Simulation summary

| compound | space group | case | theory | remark | result |
|---|---|---|---|---|---|
| CaMgAl | C2/m | neutral Mg-on-Al antisite, 36-atom cell | vdW-DF-C09 | - | density of states N(E) averaged over approximately E_F ± 0.4 eV 0.573 states/eV per atom |
| Cu5Hg2Ga | Fmmm, no. 69 | - | HISS | - | density of states N(E) averaged over approximately E_F ± 0.4 eV 0.187 states/eV per atom |
| Mo5Ag2 | I4/mmm, no. 139 | Mo_Ag[0] center, 35-atom simulation cell | v2-sregTM | - | density of states N(E) averaged over approximately E_F ± 0.4 eV 0.759 states/eV per atom |
| V8Al4CN3 | P-3m1 | Fe substituting for Al (site 2 of 2), 25% Fe | DFT-PBEsol | - | density of states N(E) averaged over approximately E_F ± 0.4 eV 0.672 states/eV per atom; spin polarization ratio near the Fermi energy 0.06 %; total spin magnetic moment of the cell 0.915 Bohr magnetons; maximum spin magnetic moment on a single atom 1.238 Bohr magnetons |
| Ti2WCuAl8 | Amm2, no. 38 | Si_Al center (next to 6 Al, 2 Cu, 2 Ti and 2 W), on 1 of 24 sublattice sites | BEEF-vdW | - | density of states N(E) averaged over approximately E_F ± 0.4 eV 0.466 states/eV per atom |
| Ge2SiC | Pm | - | r²SCAN+rVV10 | - | density of states N(E) averaged over approximately E_F ± 0.4 eV 0.068 states/eV per atom |
| Ti2VC2 | C2/m, no. 12 | v_V[0] center, 30-atom simulation cell | SG4 | doubtful: the average over energy may be far from the value at the Fermi level itself, and can even change the other way | density of states N(E) averaged over approximately E_F ± 0.4 eV 0.566 states/eV per atom |
| MoSi2-type Ti2Pd | I4/mmm, no. 139 | Ru_Ti center, on 1 of 18 sublattice sites | DFT (LDA) | - | density of states N(E) averaged over approximately E_F ± 0.4 eV 0.897 states/eV per atom |
| YRh3Sn2 | P6mm, no. 183 | Zn_Sn center, on 1 of 12 sublattice sites | r²SCAN+SOC | - | density of states N(E) averaged over approximately E_F ± 0.4 eV 0.366 states/eV per atom |
| Pt2Cu3Al4 | P2/m, no. 10 | V_Pt[0] center (site 2 of 2), 36-atom simulation cell | DFT-r2SCAN | - | density of states N(E) averaged over approximately E_F ± 0.4 eV 0.336 states/eV per atom |
| ScRu3Sn2 | P-3m1 | neutral Sc-on-Sn antisite (site 1 of 3), 36-atom cell | DFT-r2SCAN | - | density of states N(E) averaged over approximately E_F ± 0.4 eV 0.507 states/eV per atom |
| CsKIn2Pb2 | P4mm | - | DFT-r2SCAN | doubtful | density of states N(E) averaged over approximately E_F ± 0.4 eV 0.191 states/eV per atom |